formula	theory	remark	closest Si(ads)–Ti(surf) contact [angstrom]	shortest adsorbate-surface Si-Si bond length [angstrom]	closest Br(ads)–Ti(surf) contact [angstrom]	C–N bond length in the adsorbate [angstrom]	N–Si bond length in the adsorbate [angstrom]	Si–Br bond length in the adsorbate [angstrom]
SiBr$_{2}$N(CH$_{3}$)$_{2}$ adsorbed on the TiSi$_{2}$ (131) facet terminated by silicon and titanium (C54 structure, a axis shortest, c axis longest)	rev-vdW-DF2	a bond is so stretched that an adsorbate may be little more than its pieces; some starts fell apart, so it may be short-lived	2.53	2.77	2.46	1.46	1.71	2.53